Relaxed structures from a DFT study of a Ga vacancy near the interface of Al2SiO5 on GaN(0001)

They can include metastable forms and reference structures, such as a clean host or a free molecule. Learned potentials proposed many of the starting structures, and made any amorphous part.

A periodic cell (Al30Ga74H4N75O76Si15, net moment 1 μB), relaxed in HSE06:
274
Lattice="11.4785 0 0 -0.4415 11.47 0 0.5053 -0.5656 23.5528" pbc="T T T"
N 3.586 0.926 0.039
N 0.468 1.665 0.07
N 2.694 3.963 0.095
N 8.077 5.55 0.076
N 10.286 7.846 0.07
N 7.238 8.602 0.053
N 0.994 10.136 0.05
N 9.382 10.874 0.08
Ga 8.46 0.728 0.5
Ga 5.386 1.494 0.498
Ga 3.634 7.537 0.529
Ga 7.574 3.734 0.556
Ga 4.509 4.509 0.576
Ga 1.419 5.297 0.64
Ga 9.871 6.006 0.627
Ga 6.701 6.817 0.624
Ga 5.847 9.834 0.556
Ga 2.817 10.558 0.597
Ga 2.242 2.193 0.698
Ga 10.684 3.005 0.656
Ga 0.586 8.331 0.664
Ga 8.942 9.083 0.719
Ga -0.332 11.381 0.723
N 8.472 0.687 2.483
N 5.398 1.443 2.48
N 7.597 3.74 2.513
N 4.513 4.49 2.543
N 3.616 7.566 2.525
N 5.844 9.881 2.52
N 2.293 2.192 2.622
N 10.689 2.982 2.599
N 1.431 5.295 2.59
N 9.827 6.042 2.571
N 6.727 6.805 2.583
N 0.566 8.334 2.596
N 8.954 9.099 2.632
N 2.758 10.618 2.561
N -0.345 11.379 2.64
Ga 4.957 6.287 3.124
Ga 6.717 0.185 3.165
Ga 3.647 0.926 3.197
Ga 8.906 2.473 3.183
Ga 5.841 3.228 3.16
Ga 2.756 3.998 3.197
Ga 11.139 4.772 3.225
Ga 1.889 7.062 3.233
Ga 10.275 7.81 3.232
Ga 7.157 8.579 3.163
Ga 4.081 9.34 3.17
Ga 1.004 10.115 3.238
Ga 9.35 10.895 3.225
Ga 0.526 1.704 3.252
Ga 8.046 5.525 3.251
N 6.719 0.188 5.133
N 8.928 2.44 5.137
N 5.843 3.221 5.122
N 8.105 5.471 5.134
N 4.725 6.23 5.054
N 7.212 8.828 5.084
N 4.065 9.36 5.144
N 3.635 0.931 5.159
N 0.541 1.695 5.198
N 2.751 3.98 5.159
N 11.17 4.758 5.168
N 1.872 7.066 5.183
N 10.282 7.822 5.18
N 0.99 10.121 5.188
N 9.376 10.888 5.174
Ga 11.58 -0.085 5.828
Ga 8.488 0.685 5.793
Ga 5.396 1.461 5.778
Ga 2.31 2.205 5.809
Ga 10.683 2.983 5.778
Ga 7.611 3.772 5.751
Ga 4.526 4.464 5.787
Ga 1.442 5.268 5.793
Ga 9.786 6.023 5.761
Ga 3.625 7.607 5.821
Ga 0.556 8.34 5.827
Ga 8.978 9.091 5.81
Ga 5.788 9.898 5.811
Ga 2.747 10.629 5.821
N 8.497 0.679 7.747
N 5.38 1.465 7.729
N 10.699 2.974 7.736
N 7.602 3.717 7.72
N 4.505 4.504 7.731
N 1.446 5.274 7.745
N 9.846 6.037 7.718
N 11.57 -0.096 7.796
N 2.306 2.2 7.782
N 3.639 7.572 7.754
N 0.566 8.36 7.783
N 8.939 9.095 7.754
N 5.815 9.879 7.752
N 2.748 10.615 7.789
N 6.698 6.803 7.973
Ga 11.159 4.756 8.348
Ga 8.086 5.498 8.277
Ga 6.716 0.21 8.351
Ga 3.641 0.923 8.412
Ga 0.523 1.698 8.39
Ga 8.94 2.468 8.367
Ga 5.831 3.247 8.367
Ga 2.749 3.997 8.394
Ga 4.889 6.265 8.422
Ga 1.877 7.057 8.393
Ga 10.276 7.815 8.366
Ga 7.166 8.636 8.366
Ga 4.064 9.333 8.445
Ga 9.357 10.874 8.427
Ga 0.989 10.138 8.473
N 8.076 5.542 10.222
N 6.709 0.229 10.273
N 8.951 2.489 10.332
N 5.814 3.265 10.314
N 11.17 4.753 10.303
N 1.893 7.054 10.325
N 10.306 7.812 10.302
N 7.141 8.577 10.308
N 3.639 0.915 10.382
N 0.504 1.692 10.356
N 2.739 4.002 10.363
N 4.925 6.254 10.377
N 4.067 9.298 10.391
N 9.309 10.858 10.406
N 0.976 10.171 10.488
Ga 7.6 3.791 10.849
Ga 9.832 6.036 10.844
Ga 5.402 1.469 10.943
Ga 2.286 2.202 10.888
Ga 6.719 6.773 10.876
Ga 0.579 8.323 10.946
Ga 5.839 9.89 10.908
Ga 11.485 -0.06 11.047
Ga 8.44 0.718 10.962
Ga 10.701 3.006 10.973
Ga 1.43 5.299 10.959
Ga 8.914 9.019 11.003
Ga 4.495 4.498 11.053
Ga 3.628 7.524 11.123
Ga 2.81 10.595 11.117
H 9.014 8.646 12.487
O 6.003 10.355 12.615
O 2.233 2.089 12.749
O 7.572 3.831 12.698
O 9.794 5.671 12.689
O 6.851 6.409 12.664
O 8.344 1.091 12.83
O 5.453 1.826 12.801
O 0.955 8.186 12.753
O 11.083 0.382 12.899
O 11.107 3.16 12.88
O 4.152 4.159 12.92
O 1.181 5.455 12.86
O 3.557 7.077 12.897
O 3.292 10.453 12.884
Al 7.111 2.268 13.416
Al 0.614 1.78 13.516
Al 11.135 4.833 13.486
Al 8.197 5.432 13.496
Al 3.862 2.24 13.607
Al 2.15 6.646 13.796
Al 9.502 0.192 13.882
O 8.143 10.097 14
Si 6.458 10.08 14.096
Si 0.552 8.816 14.183
Al 6.361 7.042 14.267
Si 4.279 4.763 14.448
Si 2.868 10.8 14.382
O 10.495 8.887 14.47
O 1.339 10.195 14.451
O 3.453 0.898 14.649
O 8.132 7.037 14.604
O 5.954 8.647 14.61
O 5.562 5.602 14.826
Al 8.836 8.636 14.84
O 8.769 4.486 14.867
O 7.114 2.406 15.088
O 4.096 3.252 15.137
O 2.954 5.509 15.103
O 1.152 7.533 15.075
O 6.488 -0.29 15.169
O 0.782 1.718 15.188
O 11.198 5.25 15.262
O 9.718 0.761 15.459
O 3.56 10.286 15.838
Si 9.771 4.76 16.024
Al 0.104 6.757 16.436
O 8.614 9.239 16.407
Al 1.083 0.838 16.577
Si 6.682 2.438 16.584
Al 5.62 -0.374 16.651
Al 3.645 2.401 16.747
O 5.318 1.518 16.84
O 10.108 3.373 16.846
O 0.785 10.593 16.884
Al 9.495 1.357 17.01
O 1.771 3.513 16.963
Al 2.78 5.041 16.969
O 9.704 6.114 16.953
O 6.6 3.886 17.231
O 2.705 0.988 17.305
O 1.47 6.187 17.419
O 11.173 8.163 17.388
Al 2.666 10.642 17.387
O 7.785 1.613 17.536
Al 11.711 3.245 17.689
O 4.006 3.883 17.75
O 3.896 6.606 17.698
O 6.715 6.772 17.752
Si 8.153 9.7 17.826
O 6.543 10.133 17.769
O 11.31 1.393 17.874
Si 0.406 9.431 17.968
O 9.378 -0.283 18.224
Al 8.438 6.73 18.23
O 2.035 9.056 18.188
O 4.222 10.801 18.208
Si 5.322 6.892 18.532
Al 2.42 7.325 18.452
Al 5.556 4.077 18.604
O 8.459 8.441 18.807
O 11.319 4.102 19.142
Al 10.757 0.153 19.25
Al 5.447 10.055 19.216
O 11.255 10.203 19.202
O 8.843 5.309 19.27
O 4.969 8.3 19.275
Al 7.544 1.732 19.399
O 9.17 2.544 19.453
O 6.196 2.813 19.647
O 5.372 5.58 19.557
Si 9.774 4.087 19.657
O 7.103 0.08 19.979
O 2.073 6.959 20.054
O 10.689 0.903 20.9
O 5.353 10.017 21.075
O 1.74 -0.374 21.317
O 7.67 1.987 21.343
O 1.419 2.568 21.323
O 10.14 3.814 21.284
O 2.325 4.725 21.322
O 9.395 7.301 21.312
O 8.035 9.838 21.349
O 4.609 2.622 21.422
O 6.351 7.49 21.356
O 2.925 9.043 21.372
Al 9.442 2.147 21.536
Si 6.241 2.936 21.519
O 6.688 4.48 21.505
Al 5.66 5.872 21.517
O 0.303 6.031 21.484
Si 2.407 6.354 21.503
O 4.044 6.679 21.514
Al 4.604 8.435 21.536
O 0.234 8.647 21.464
Si 6.757 10.791 21.48
Al 0.468 4.233 21.6
Al 7.929 8.126 21.708
Al 0.831 0.992 21.767
Al 3.05 3.206 21.804
Si 1.519 9.592 21.829
Si 10.879 7.316 21.87
H 4.037 0.364 22.573
H 8.545 4.997 22.611
H 9.892 10.232 22.616
N 7.18 -0.344 23.251
N 9.469 1.933 23.431
N 6.318 2.688 23.417
N 2.313 6.523 23.377
N 11.691 4.172 23.528
N 5.474 5.715 23.539
N 4.628 8.742 23.497

A periodic cell (Al30Ga74H4N75O76Si15, charge -1, net moment 2 μB), relaxed in HSE06:
274
Lattice="11.4785 0 0 -0.4415 11.47 0 0.5053 -0.5656 23.5528" pbc="T T T"
N 3.589 0.922 0.04
N 7.241 8.598 0.05
N 0.472 1.66 0.069
N 2.697 3.958 0.094
N 8.082 5.545 0.069
N 10.289 7.844 0.065
N 0.998 10.133 0.05
N 9.385 10.87 0.079
Ga 8.464 0.723 0.508
Ga 5.389 1.491 0.504
Ga 3.639 7.533 0.538
Ga 7.577 3.727 0.551
Ga 4.512 4.505 0.58
Ga 1.422 5.292 0.647
Ga 9.877 6.003 0.624
Ga 6.705 6.812 0.626
Ga 5.851 9.829 0.563
Ga 2.82 10.554 0.606
Ga 2.246 2.189 0.704
Ga 10.688 3 0.661
Ga 0.589 8.327 0.669
Ga 8.944 9.079 0.723
Ga -0.329 11.377 0.73
N 8.476 0.68 2.484
N 5.401 1.438 2.48
N 7.599 3.726 2.497
N 4.518 4.487 2.541
N 3.622 7.562 2.525
N 5.849 9.875 2.52
N 2.297 2.189 2.624
N 10.692 2.979 2.6
N 1.438 5.292 2.59
N 9.842 6.042 2.556
N 6.734 6.797 2.577
N 0.571 8.331 2.596
N 8.957 9.093 2.631
N 2.763 10.614 2.564
N -0.342 11.375 2.643
Ga 4.967 6.283 3.135
Ga 6.721 0.179 3.176
Ga 3.651 0.923 3.207
Ga 8.908 2.47 3.193
Ga 5.847 3.226 3.167
Ga 2.762 3.996 3.208
Ga 11.143 4.771 3.235
Ga 8.062 5.51 3.236
Ga 1.895 7.059 3.244
Ga 10.278 7.806 3.239
Ga 7.161 8.569 3.174
Ga 4.087 9.335 3.183
Ga 1.007 10.111 3.248
Ga 9.352 10.888 3.237
Ga 0.529 1.701 3.262
N 6.72 0.182 5.137
N 8.934 2.427 5.138
N 5.846 3.22 5.12
N 8.153 5.427 5.089
N 4.721 6.229 5.054
N 7.214 8.831 5.085
N 4.07 9.357 5.148
N 3.638 0.929 5.163
N 0.545 1.691 5.202
N 2.76 3.979 5.163
N 11.185 4.754 5.17
N 1.877 7.066 5.186
N 10.284 7.82 5.18
N 0.994 10.118 5.193
N 9.378 10.879 5.179
Ga 11.58 -0.088 5.837
Ga 8.49 0.678 5.801
Ga 5.402 1.461 5.786
Ga 2.314 2.207 5.817
Ga 10.684 2.983 5.782
Ga 7.618 3.776 5.757
Ga 4.538 4.47 5.804
Ga 1.45 5.268 5.804
Ga 9.784 6.017 5.769
Ga 3.636 7.603 5.84
Ga 0.556 8.335 5.836
Ga 8.971 9.079 5.831
Ga 5.796 9.886 5.834
Ga 2.753 10.625 5.831
N 5.383 1.468 7.733
N 10.699 2.978 7.737
N 7.601 3.731 7.719
N 4.503 4.51 7.738
N 9.834 6.04 7.719
N 11.569 -0.093 7.801
N 8.497 0.687 7.751
N 2.306 2.205 7.786
N 1.441 5.277 7.752
N 6.677 6.826 7.837
N 3.632 7.577 7.763
N 0.565 8.36 7.788
N 8.934 9.097 7.765
N 5.818 9.885 7.766
N 2.748 10.619 7.795
Ga 8.007 5.577 8.245
Ga 11.144 4.767 8.347
Ga 6.718 0.204 8.356
Ga 3.644 0.928 8.413
Ga 0.522 1.702 8.391
Ga 8.932 2.487 8.363
Ga 5.834 3.259 8.364
Ga 2.757 4.01 8.396
Ga 4.974 6.3 8.387
Ga 1.886 7.06 8.4
Ga 10.267 7.814 8.364
Ga 7.142 8.553 8.358
Ga 4.072 9.331 8.449
Ga 9.347 10.868 8.428
Ga 0.988 10.137 8.474
N 8.085 5.539 10.22
N 6.711 0.237 10.279
N 8.953 2.494 10.331
N 5.815 3.268 10.314
N 11.173 4.756 10.306
N 1.892 7.061 10.335
N 10.308 7.813 10.303
N 7.154 8.599 10.335
N 3.64 0.921 10.385
N 0.506 1.696 10.36
N 2.738 4.004 10.366
N 4.917 6.258 10.379
N 4.072 9.305 10.4
N 9.313 10.87 10.406
N 0.978 10.173 10.492
Ga 7.603 3.805 10.838
Ga 9.823 6.035 10.832
Ga 6.722 6.777 10.831
Ga 5.405 1.476 10.939
Ga 2.288 2.208 10.886
Ga 0.574 8.324 10.948
Ga 5.852 9.893 10.914
Ga 11.486 -0.057 11.042
Ga 8.443 0.726 10.954
Ga 10.701 3.012 10.965
Ga 4.5 4.513 11.038
Ga 1.432 5.303 10.953
Ga 8.917 9.026 11.007
Ga 3.64 7.521 11.12
Ga 2.814 10.598 11.112
H 9.116 8.708 12.496
O 6.852 6.414 12.645
O 5.973 10.385 12.627
O 7.573 3.833 12.695
O 9.797 5.678 12.691
O 8.343 1.097 12.83
O 5.45 1.832 12.805
O 2.232 2.09 12.752
O 0.943 8.195 12.766
O 11.083 0.384 12.902
O 11.107 3.166 12.883
O 4.145 4.164 12.918
O 1.185 5.463 12.862
O 3.555 7.1 12.909
O 3.274 10.482 12.89
Al 7.109 2.275 13.409
Al 0.611 1.784 13.511
Al 11.138 4.842 13.474
Al 8.191 5.439 13.476
Al 3.862 2.254 13.602
Al 2.144 6.664 13.791
Al 9.498 0.195 13.873
O 8.133 10.103 13.994
Si 6.447 10.089 14.095
Al 6.354 7.05 14.235
Si 0.547 8.827 14.195
Si 4.274 4.776 14.44
Si 2.859 10.82 14.387
O 10.496 8.895 14.511
O 1.332 10.209 14.464
O 8.126 7.048 14.592
O 5.948 8.652 14.603
O 3.45 0.918 14.668
O 5.555 5.617 14.82
Al 8.825 8.643 14.83
O 8.743 4.5 14.868
O 7.109 2.401 15.085
O 4.097 3.265 15.138
O 2.949 5.516 15.103
O 1.152 7.543 15.085
O 6.489 -0.292 15.185
O 0.773 1.713 15.186
O 11.189 5.253 15.257
O 9.713 0.752 15.458
O 3.551 10.297 15.843
Si 9.759 4.765 16.013
Al 0.099 6.758 16.433
O 8.595 9.237 16.403
Al 1.07 0.824 16.57
Si 6.67 2.435 16.578
Al 5.609 -0.372 16.656
Al 3.629 2.397 16.73
O 5.306 1.516 16.841
O 10.097 3.37 16.827
O 1.768 3.51 16.941
O 0.775 10.582 16.892
Al 9.485 1.361 17.001
Al 2.776 5.039 16.957
O 9.698 6.113 16.952
O 6.587 3.882 17.229
O 2.69 0.984 17.308
O 1.466 6.181 17.417
O 11.169 8.151 17.41
Al 2.657 10.642 17.393
O 7.774 1.61 17.532
Al 11.705 3.241 17.66
O 3.892 6.604 17.698
O 3.992 3.875 17.75
O 6.712 6.766 17.76
Si 8.145 9.697 17.824
O 6.535 10.13 17.778
O 11.301 1.39 17.864
Si 0.4 9.424 17.98
O 9.37 -0.286 18.224
Al 8.437 6.726 18.228
O 2.03 9.053 18.197
O 4.213 10.799 18.216
Si 5.317 6.886 18.534
Al 2.414 7.318 18.452
Al 5.542 4.069 18.602
O 8.457 8.439 18.805
O 11.318 4.097 19.115
Al 10.75 0.157 19.243
Al 5.44 10.049 19.22
O 11.248 10.204 19.207
O 8.845 5.304 19.269
O 4.965 8.295 19.276
Al 7.543 1.731 19.397
O 9.172 2.538 19.436
O 6.194 2.809 19.645
Si 9.78 4.079 19.643
O 5.363 5.572 19.557
O 7.099 0.083 19.985
O 2.074 6.953 20.056
O 10.691 0.901 20.896
O 5.354 10.013 21.077
O 1.743 -0.378 21.315
O 7.677 1.993 21.337
O 1.422 2.564 21.321
O 10.149 3.804 21.27
O 2.326 4.721 21.322
O 9.398 7.304 21.306
O 8.035 9.835 21.345
O 4.609 2.622 21.417
O 6.354 7.486 21.352
O 2.928 9.042 21.37
Al 9.448 2.142 21.538
Si 6.242 2.934 21.519
O 6.69 4.478 21.5
Al 5.661 5.869 21.521
O 0.296 6.023 21.48
Si 2.412 6.351 21.506
O 4.047 6.677 21.512
Al 4.605 8.432 21.542
O 0.242 8.642 21.459
Si 6.757 10.788 21.482
Al 0.471 4.229 21.606
Al 7.931 8.123 21.709
Al 0.833 0.988 21.768
Al 3.051 3.203 21.806
Si 1.523 9.588 21.831
Si 10.881 7.313 21.868
H 4.04 0.357 22.575
H 8.548 4.994 22.604
H 9.896 10.229 22.616
N 7.183 -0.347 23.25
N 9.475 1.927 23.427
N 6.319 2.683 23.409
N 2.315 6.519 23.375
N 11.696 4.166 23.525
N 5.476 5.711 23.534
N 4.631 8.738 23.497

A periodic cell (Al30Ga74H4N75O76Si15, charge -2, net moment 1 μB), relaxed in HSE06:
274
Lattice="11.4785 0 0 -0.4415 11.47 0 0.5053 -0.5656 23.5528" pbc="T T T"
N 3.59 0.924 0.042
N 7.241 8.6 0.042
N 0.998 10.134 0.05
N 0.472 1.661 0.071
N 2.698 3.961 0.098
N 8.082 5.547 0.067
N 10.287 7.846 0.062
N 9.385 10.87 0.077
Ga 8.465 0.721 0.519
Ga 5.391 1.491 0.51
Ga 7.578 3.731 0.561
Ga 4.515 4.511 0.589
Ga 9.874 6.007 0.633
Ga 6.709 6.82 0.644
Ga 3.64 7.536 0.552
Ga 5.853 9.825 0.58
Ga 2.821 10.556 0.616
Ga 2.247 2.191 0.712
Ga 10.689 3.001 0.672
Ga 1.422 5.295 0.656
Ga 0.585 8.328 0.675
Ga 8.937 9.079 0.736
Ga -0.333 11.377 0.737
N 8.477 0.681 2.486
N 5.402 1.443 2.479
N 7.6 3.727 2.499
N 4.521 4.494 2.543
N 3.623 7.566 2.528
N 5.845 9.881 2.515
N 2.298 2.195 2.627
N 10.694 2.981 2.605
N 1.438 5.296 2.595
N 9.843 6.044 2.559
N 6.739 6.808 2.576
N 0.574 8.333 2.598
N 8.963 9.093 2.627
N 2.761 10.619 2.566
N -0.34 11.378 2.645
Ga 4.982 6.295 3.143
Ga 6.722 0.173 3.192
Ga 3.655 0.927 3.211
Ga 8.907 2.468 3.201
Ga 5.849 3.228 3.173
Ga 2.766 4.002 3.215
Ga 11.14 4.776 3.245
Ga 8.055 5.522 3.248
Ga 10.274 7.812 3.249
Ga 4.096 9.343 3.192
Ga 0.53 1.701 3.27
Ga 1.898 7.066 3.252
Ga 7.165 8.585 3.279
Ga 1.008 10.115 3.255
Ga 9.35 10.878 3.254
N 6.708 0.212 5.141
N 8.94 2.417 5.142
N 5.844 3.229 5.125
N 8.172 5.394 5.09
N 4.711 6.231 5.053
N 7.183 8.744 5.119
N 4.075 9.37 5.149
N 3.637 0.938 5.166
N 0.552 1.698 5.207
N 2.764 3.986 5.168
N 11.191 4.757 5.177
N 1.88 7.075 5.192
N 10.28 7.825 5.184
N 1.001 10.124 5.197
N 9.4 10.887 5.186
Ga 11.579 -0.088 5.836
Ga 8.489 0.66 5.791
Ga 5.405 1.464 5.787
Ga 2.317 2.212 5.818
Ga 10.684 2.985 5.782
Ga 7.625 3.761 5.759
Ga 4.543 4.477 5.808
Ga 1.453 5.276 5.805
Ga 9.778 6.027 5.767
Ga 3.647 7.621 5.836
Ga 0.544 8.342 5.834
Ga 8.88 9.064 5.791
Ga 5.866 9.845 5.792
Ga 2.766 10.627 5.829
N 8.499 0.682 7.75
N 5.382 1.469 7.739
N 10.702 2.977 7.741
N 7.604 3.721 7.725
N 4.502 4.506 7.744
N 9.836 6.038 7.723
N 11.573 -0.093 7.806
N 2.307 2.206 7.79
N 1.444 5.279 7.757
N 3.634 7.577 7.764
N 0.566 8.36 7.791
N 8.933 9.095 7.758
N 5.82 9.884 7.759
N 2.75 10.62 7.798
N 6.678 6.801 7.917
Ga 6.718 0.194 8.342
Ga 11.145 4.768 8.343
Ga 8.015 5.564 8.251
Ga 7.142 8.549 8.331
Ga 3.646 0.927 8.409
Ga 0.523 1.7 8.388
Ga 8.934 2.476 8.358
Ga 5.837 3.256 8.363
Ga 2.757 4.008 8.394
Ga 4.967 6.295 8.395
Ga 1.888 7.065 8.396
Ga 10.26 7.82 8.352
Ga 4.085 9.334 8.437
Ga 9.345 10.857 8.413
Ga 0.991 10.137 8.468
N 8.099 5.525 10.232
N 6.713 0.237 10.275
N 8.957 2.489 10.332
N 5.817 3.267 10.319
N 11.179 4.754 10.308
N 1.894 7.062 10.337
N 10.31 7.811 10.3
N 7.159 8.601 10.335
N 3.641 0.92 10.386
N 0.509 1.695 10.363
N 2.74 4 10.368
N 4.909 6.255 10.392
N 4.075 9.305 10.398
N 9.316 10.868 10.402
N 0.98 10.172 10.495
Ga 7.608 3.798 10.838
Ga 9.83 6.035 10.83
Ga 6.726 6.774 10.799
Ga 8.445 0.721 10.944
Ga 5.408 1.473 10.934
Ga 2.29 2.205 10.883
Ga 1.437 5.303 10.946
Ga 0.573 8.324 10.942
Ga 5.859 9.89 10.905
Ga 11.486 -0.061 11.033
Ga 10.703 3.01 10.959
Ga 4.501 4.51 11.037
Ga 8.918 9.025 11
Ga 3.643 7.523 11.121
Ga 2.818 10.596 11.105
H 9.135 8.719 12.494
O 6.852 6.411 12.629
O 5.961 10.388 12.623
O 7.575 3.828 12.697
O 9.803 5.68 12.695
O 8.34 1.095 12.828
O 5.447 1.83 12.806
O 2.231 2.088 12.755
O 0.938 8.193 12.769
O 11.081 0.382 12.903
O 11.108 3.164 12.885
O 4.14 4.162 12.92
O 1.191 5.463 12.861
O 3.555 7.113 12.918
O 3.267 10.491 12.891
Al 7.107 2.272 13.406
Al 0.609 1.781 13.506
Al 11.145 4.841 13.467
Al 8.19 5.44 13.463
Al 3.861 2.256 13.6
Al 2.141 6.671 13.787
Al 9.496 0.196 13.867
O 8.127 10.105 13.988
Si 6.441 10.089 14.087
Al 6.351 7.051 14.213
Si 0.543 8.828 14.196
Si 4.271 4.779 14.437
Si 2.856 10.824 14.387
O 10.494 8.899 14.522
O 1.329 10.21 14.467
O 8.121 7.052 14.581
O 5.946 8.65 14.594
O 3.448 0.923 14.675
O 5.55 5.623 14.813
Al 8.82 8.645 14.82
O 8.726 4.51 14.87
O 7.106 2.396 15.084
O 4.097 3.268 15.138
O 2.946 5.517 15.103
O 1.147 7.543 15.089
O 6.484 -0.297 15.184
O 0.768 1.705 15.184
O 11.185 5.25 15.253
O 9.707 0.747 15.457
O 3.547 10.297 15.843
Si 9.753 4.765 16.004
Al 0.095 6.755 16.434
O 8.588 9.241 16.395
Al 1.065 0.815 16.566
Si 6.663 2.432 16.576
Al 5.607 -0.373 16.656
Al 3.62 2.394 16.723
O 5.298 1.513 16.837
O 10.093 3.364 16.809
O 1.767 3.507 16.926
O 9.699 6.111 16.948
O 0.773 10.575 16.892
Al 9.477 1.362 16.999
Al 2.776 5.038 16.953
O 6.576 3.879 17.225
O 2.683 0.98 17.308
O 1.465 6.179 17.416
O 11.167 8.146 17.417
Al 2.655 10.639 17.394
O 7.765 1.606 17.529
Al 11.702 3.236 17.639
O 3.89 6.597 17.691
O 3.984 3.868 17.751
O 6.715 6.759 17.756
Si 8.144 9.696 17.819
O 6.534 10.133 17.779
O 11.3 1.387 17.856
Si 0.398 9.42 17.984
O 9.369 -0.287 18.221
Al 8.437 6.722 18.227
O 2.029 9.049 18.198
O 4.211 10.799 18.216
Si 5.317 6.88 18.528
Al 2.416 7.313 18.453
Al 5.535 4.064 18.603
O 8.459 8.436 18.794
O 11.316 4.098 19.088
Al 10.746 0.161 19.243
Al 5.438 10.044 19.219
O 11.244 10.208 19.206
O 8.848 5.298 19.264
O 4.963 8.293 19.253
Al 7.545 1.734 19.4
O 9.177 2.535 19.411
O 6.192 2.807 19.641
Si 9.785 4.072 19.631
O 5.358 5.569 19.55
O 7.097 0.088 19.991
O 2.073 6.948 20.056
O 10.692 0.904 20.895
O 5.353 10.007 21.07
O 1.738 -0.379 21.313
O 7.688 2.012 21.328
O 1.424 2.564 21.324
O 10.16 3.796 21.256
O 2.326 4.722 21.325
O 9.398 7.306 21.299
O 6.351 7.489 21.343
O 8.032 9.831 21.332
O 4.61 2.628 21.414
O 2.926 9.043 21.366
Si 6.244 2.94 21.525
O 6.688 4.483 21.492
Al 5.661 5.875 21.535
O 0.291 6.021 21.476
Si 2.413 6.352 21.51
O 4.047 6.68 21.507
O 0.243 8.639 21.455
Si 6.757 10.784 21.485
Al 9.453 2.142 21.553
Al 0.474 4.231 21.622
Al 4.602 8.435 21.561
Al 7.93 8.121 21.714
Al 0.834 0.988 21.774
Al 3.052 3.205 21.814
Si 1.521 9.588 21.836
Si 10.878 7.312 21.87
H 4.04 0.358 22.577
H 8.546 4.999 22.603
H 9.896 10.229 22.614
N 7.184 -0.343 23.244
N 9.477 1.928 23.432
N 6.32 2.686 23.406
N 2.315 6.522 23.375
N 11.696 4.167 23.53
N 5.478 5.716 23.533
N 4.63 8.74 23.498
